First-principles data

r²SCAN predicts that HfSiO4 (Cmmm) has a formation energy from the elements of -3.1 eV atom⁻¹. When HfSiO4 (hafnon (zircon structure), I41/amd) is measured, the formation enthalpy is -2050.6 kJ/mol (298 K, drop solution calorimetry).

r²SCAN gives rutile-type ZrO2 (remark: doubtful: it includes the strain energy of another functional's geometry) a total energy relative to the CaF₂-type structure of 6.17 meV per atom.

DFT-LDA gives ZnTe (P6_3mc) (+0.5% strain applied along the [0001] axis) a calculated band gap E_g of 1.3 eV. Experiment gives unstrained ZnTe (cubic, F-43m) a band gap of 2.26 eV (300 K).

PET-OMat-S (machine-learned potential) gives t-HfO2 ((001)-plane biaxial strain: +2%, cell clamped out of plane) a min. optical phonon freq. at Γ (imag. as negative) of -52.91 1/cm.

GGA-PBE predicts that AuSbSe2 (P3m1) has a volume of 30 Å³/atom.

GGA-PBE gives InGa3Al2N6 (P-4m2) (under biaxial strain of +1.5% in the (001) plane) a calculated min. direct gap of 1.367 eV.

GGA-PBEsol gives LiMgAs (Pnma) a crystal density of 3.005 g/cm^3, a mean nearest-neighbour (NN) spacing of 2.640 angstrom, a lattice constant a of 8.740 angstrom, a cell length b of 4.348 angstrom, a c-axis length of 6.176 angstrom and a mean distance d_avg of the 8 nearest atoms from the As site of 2.673 angstrom.

EAM (force field) gives W5Mo2 (Fmmm) a volume of 16 Å³/atom.

revPBE predicts that elpasolite Cs2NaYCl6 (pressure: 1 GPa) has an average electron effective mass of 1.42 m₀.

GFN1-xTB (tight binding) gives ordered In0.5Ga0.5N (P3m1) (pressure: 8 GPa) a volume of 14 Å³/atom.

r²SCAN predicts that AlB3N4 (Imm2) (pressure: 2 GPa) has a calculated min. direct gap of 3.169 eV.

GFN1-xTB (tight binding) predicts that willemite-II Si3N4 (I-43d) (+2.4% [001] uniaxial strain, lateral dimensions fixed) has a calculated min. direct gap of 4.723 eV. In the lab, unstrained Si3N4 (γ, spinel, Fd-3m) shows a band gap of 5.05 eV (direct).

Tersoff (force field) predicts that Ge5Si (P3m1) (under biaxial strain of -1% in the (0001) plane) (remark: without LO-TO splitting) has a highest optical phonon frequency at Γ of 434 1/cm.

GGA-PBEsol predicts that V2WRe (Fm-3m) has a density of electronic states g(E) within roughly 0.2 eV on either side of the Fermi level of 0.429 states/eV per atom, an average electron speed at the Fermi level of 7.011 10⁵ m/s, a VRH shear modulus G of 124.8 GPa, a Young's modulus (Voigt–Reuss–Hill average) of 327.1 GPa, an elastic tensor component C11 of 494.4 GPa and an elastic tensor component C12 of 184.0 GPa.

r²SCAN predicts that D023 ZrAl3 (pressure: 6 GPa) has a ΔV/V_0 of -4.809 %.

r2SCAN+D3(BJ) gives ordered In0.625Ga0.375Se (P3m1) an average electron effective mass of 0.13 m₀.